First-principles data

Formula & Space group & System & Functional & Remark & Electron effective mass [electron masses] \\
\hline
cadmium silicon arsenide (CdSiAs2) & I-42d, No. 122 & in the ZnSiAs2 lattice & r²SCAN & doubtful & 0.31 \\
K2TaNbO6 & P4/mmm, No. 123 & [100]–[001] shear strain: +3.6% & AM05 & doubtful & 0.40 \\
tetragonal potassium niobate & - & under uniaxial strain of -0.75% in the [110] direction & r²SCAN+D3(BJ)-ATM & doubtful & 0.43 \\
WMoO6 & P2_1/m, No. 11 & +0.75% equibiaxial strain in (001) & rev-vdW-DF2 & - & 0.58 \\
LiAgTaNbO6 & R3, No. 146 & - & r²SCAN & - & 1.36 \\
Cd4HfSnO8 & P2/m, No. 10 & +0.5% equibiaxial strain in (010) & PBE & - & 0.17 \\
KIn2Cl3 & Immm, No. 71 & - & PBEsol & doubtful & 0.49 \\
In2GaAl3P3As3 & Cm, No. 8 & - & PBEsol & - & 0.10 \\
MgCd2Zn2O5 & C2/m & - & PBE & doubtful: the gap is so narrow that the bands may be inverted & 0.16 \\
Hf3S4Se2 & P3m1, No. 156 & - & PBE+D3(BJ) & - & 0.53 \\
lead bromide (PbBr2) & - & free-standing 2D crystal & r²SCAN & - & 0.35 \\
cubic barium chloride & Fm-3m, No. 225 & - & LDA & - & 0.84 \\
Ge2SeTe & Pmn2_1, No. 31 & - & LDA & - & 0.32 \\
GaAl3PAs3 & R3m, No. 160 & +1% equibiaxial strain in (0001) & PBE & - & 0.09 \\
InGaAl2SbAs3 & Amm2, No. 38 & - & PBEsol & - & 0.06 \\
W4S7Se & Pm, No. 6 & under uniaxial strain of -1% in the [010] direction & PBE+D3(BJ) & doubtful & 0.57 \\